DFT results

With MACE-MPA-0 (machine-learned potential), we obtain for the (11-20) surface of Cd2SSe [R3m] (8.4 Å film) a surface formation energy of 0.27 J m⁻².
With HSE06@PBE, we obtain for the (001) surface plane of tetragonal SnNa4S4 [P-421c, tetragonal] (3.5 Å slab) an ionization potential (IP) of 6.39 eV.
Calculations on a neutral Ti vacancy (site 1 of 2) in Ti4MoN5 [C2/m] (30-atom cell, from the pure elements) with r2SCAN yield a formation energy of 2.94 eV.
With PBE, we obtain for a (010) film of CoTe2 (thickness ≈ 9 Å) a calculated energy band gap of 0.00 eV.
Calculations on a substitutional P impurity (P_Ge) in diamond-cubic Ge [Fd-3m, cubic] (1 out of 54) with revPBE (remark: doubtful: it includes the strain energy of another functional's geometry) yield a substitutional energy of 0.12 eV.
Calculations on the (110) surface plane of orthorhombic SnSiO4 [C2221, orthorhombic] (10.2 Å slab) with PBEsol yield a calculated smallest direct gap of 2.763 eV.
With PBEsol, we obtain for the (100) surface of InGa2PAs2 [Imm2] (4.0 Å film) an average nearest-neighbor distance of 2.385 Å, a geometric slab thickness excluding atomic radii of 2.667 Å and a minimum nearest-neighbour distance of 2.288 Å.
With PBE+D3(BJ), we obtain for a Fe-on-Mo substitution (Fe_Mo) (next to 6 Se) in trigonal Mo2SSe3 [P3m1, trigonal] (1 out of 8) a maximum site-projected spin moment of 1.859 μ_B.
With LDA, we obtain for the (100) surface plane of tetragonal Mg5S4Te [I-4m2, tetragonal] (6.2 Å slab) an electron affinity (EA) of 3.26 eV.
With PBE, we obtain for orthorhombic Ti4La2NaKO12 [Imm2, orthorhombic] (remark: doubtful) an electron effective mass of 0.96 m_0.
Calculations on a neutral Nb monovacancy (V_Nb) in orthorhombic NbTiSi4 [Amm2, orthorhombic] (30-atom supercell) with PW91 yield a DOS near EF (about ±0.4 eV) of 0.317 states/eV per atom.
Calculations on a neutral N vacancy (site 4 of 6) in GaAlN2 [P3m1] (48-atom cell, from the pure elements) with PBEsol yield a formation energy of 3.66 eV.